Calculated properties

Calculations on the point defect As(Ge) in Si4C3Ge (space group Amm2) (sublattice concentration 1/4) with DFT-r2SCAN yield a lattice constant a of 3.146 Å, a lattice constant b of 6.660 Å, a lattice constant c of 9.470 Å, a mean distance from the doped site to its 4 nearest neighbours of 2.263 Å and a change in volume per atom of -1.544 %.
With DFT-PBE, we obtain for CaGa2GeTe (space group P63mc) a lattice constant a of 4.239 Å and a lattice constant c of 17.42 Å.
Calculations on NbMoS4 (space group P-3m1) with PBE+D3(BJ) yield a lattice constant a of 3.224 Å and a lattice constant c of 23.90 Å.
Calculations on the point defect As(Se) (6-fold site) in a sheet of Sb4Se3Te3 (sublattice concentration 1/6) with DFT-r2SCAN yield a lattice constant a of 4.219 Å, a lattice constant b of 7.112 Å, a height between the outermost atoms of 7.610 Å, a mean distance from the doped site to its 6 nearest neighbours of 3.039 Å and a change in area per atom of 0.608 %.
Calculations on In3P2As (space group I-4m2) with DFT-PBE yield a lattice constant a of 4.260 Å, a lattice constant c of 18.04 Å, a density of 4.883 g/cm³, a mean distance to the nearest neighbour of 2.597 Å and a shortest distance between two atoms of 2.587 Å.
With DFT-PBEsol, we obtain for the point defect As(Se) in mercury selenide (space group R3m) (-1.2% (111) epitaxial strain, dopant fraction 1/16) a lattice constant a of 4.294 Å, a lattice constant c of 10.72 Å, a mean distance from the doped site to its 4 nearest neighbours of 2.546 Å and a change in volume per atom of -0.223 %.
Calculations on a (11-20) slab of TiCu (thickness t ≈ 8 Å) with DFT-PBE yield a lattice constant a of 4.566 Å, a lattice constant b of 4.700 Å, a mean distance to the nearest neighbour of 2.478 Å and a height between the outermost atoms of 6.890 Å.
With rev-vdW-DF2, we obtain for Hf substituting for Sb in BiSbSeTe2 (space group R3m) (1 in 7) a lattice constant a of 4.293 Å, a lattice constant c of 30.12 Å, a mean distance from the doped site to its 6 nearest neighbours of 2.817 Å and a change in volume per atom of 0.103 %.
With DFT-PBE, we obtain for hcp Fe (space group P63/mmc) (remark: doubtful) a lattice constant a of 2.458 Å and a lattice constant c of 3.887 Å.
With DFT-PBEsol, we obtain for the point defect Si(Ge) (site 5 of 9) in SnGe9 (space group Cm) (sublattice concentration 1/27) a lattice constant a of 7.052 Å, a lattice constant b of 4.073 Å, a lattice constant c of 16.81 Å, a mean distance from the doped site to its 4 nearest neighbours of 2.433 Å and a change in volume per atom of -0.470 %.
Calculations on rhombohedral antimony with DFT-PBEsol yield a lattice constant a of 4.325 Å and a lattice constant c of 11.04 Å. Experimentally, it has a = 4.307, c = 11.273 Å (rhombohedral, hexagonal axes).
With DFT-PBEsol, we obtain for Ge substituting for As in InBPAs (space group P3m1) (1 in 9) a lattice constant a of 3.691 Å, a lattice constant c of 6.418 Å, a mean distance from the doped site to its 3 nearest neighbours of 2.206 Å and a change in volume per atom of -0.715 %.
With DFT-PBE, we obtain for silver chloride (space group Immm) (ε_biaxial = +3%, strain plane (110)) a lattice constant a of 3.798 Å, a lattice constant b of 4.083 Å and a lattice constant c of 5.774 Å.
With DFT-PBEsol, we obtain for Pd5GaAs (space group P4/mmm) a lattice constant a of 3.932 Å and a lattice constant c of 6.839 Å. Experimentally, Pd5GaAs (P4/mmm) has a = 3.949, c = 6.876 Å (tetragonal).
With DFT-r2SCAN, we obtain for the point defect W(Nb) in MgTaNbO6 (space group P-421m) (sublattice concentration 1/4) a lattice constant a of 4.728 Å, a lattice constant c of 9.168 Å, a mean distance from the doped site to its 6 nearest neighbours of 1.944 Å and a change in volume per atom of -0.163 %.
Calculations on RuNi2Si6 (space group Immm) with DFT-PBEsol yield a lattice constant a of 3.809 Å, a lattice constant b of 5.527 Å, a lattice constant c of 11.58 Å, a density of 5.274 g/cm³, a mean distance to the nearest neighbour of 2.344 Å and a shortest distance between two atoms of 2.333 Å.
Calculations on Si3GeO8 (space group Cmmm) with DFT-r2SCAN yield a lattice constant a of 5.972 Å, a lattice constant b of 6.018 Å and a lattice constant c of 5.454 Å.
Calculations on Li2CdZnP2 (space group R3m) with DFT-PBE yield a lattice constant a of 4.202 Å and a lattice constant c of 20.65 Å.
With DFT-PBEsol, we obtain for the point defect Cd(Al) in RuCoAl2 (space group Fm-3m) (sublattice concentration 1/16) a lattice constant a of 5.847 Å, a mean distance from the doped site to its 8 nearest neighbours of 2.589 Å and a change in volume per atom of 1.708 %.
Calculations on TaMoS2Se2 (space group P3m1) (under -1.5% of biaxial strain in the (0001) plane) with PBE+D3(BJ) yield a lattice constant a of 3.241 Å and a lattice constant c of 12.41 Å.
Calculations on Sb substituting for Te in Ge4TeSe3 (space group R3m) (1 in 4) with DFT-PBEsol yield a lattice constant a of 7.912 Å, a lattice constant c of 10.17 Å, a mean distance from the doped site to its 6 nearest neighbours of 2.811 Å and a change in volume per atom of -0.963 %.
Calculations on the point defect Ce(Si) (site 1 of 2) in alpha-silicon nitride (sublattice concentration 1/12) with DFT-PBEsol yield a lattice constant a of 7.925 Å, a lattice constant c of 5.703 Å, a mean distance from the doped site to its 4 nearest neighbours of 2.162 Å and a change in volume per atom of 4.901 %.
Calculations on TiNbSi4 (space group F222) with DFT-PBE yield a lattice constant a of 4.827 Å, a lattice constant b of 8.347 Å, a lattice constant c of 8.633 Å, a density of 4.834 g/cm³, a mean distance to the nearest neighbour of 2.552 Å and a shortest distance between two atoms of 2.534 Å.
With DFT-PBEsol, we obtain for NbRu3Al2 (space group Cmmm) a lattice constant a of 4.287 Å, a lattice constant b of 12.74 Å and a lattice constant c of 3.072 Å.